DFT results

We ran ωB97M-V/SMD//B3LYP-D4 on the aqueous reaction HF + SiH2(NH2)2 → SiHF(NH2)2 + H2 (undissociated molecules at 1 mol/L in pure water, no explicit solvent) (remark: checked against only a few measurements; the continuum hydrates HF too weakly) and found that its Gibbs free energy of reaction at 25 °C is -131.6 kJ mol⁻¹ and its electronic energy change of the reaction is -128.3 kJ mol⁻¹.

When the ligand transfer F* + HBr → Br* + HF, which hands Br to a top Sc atom (originally bonded to 5 F) on ScF3(100) at its fivefold site (1.62 nm² cell) is calculated with ωB97M-V//r²SCAN+rVV10 (remark: not checked against measurements), the energy of the most stable bound state found, relative to the separated reactants is -1.43 eV and the ΔEr from the lowest-energy bound state found to the separated products is 1.34 eV.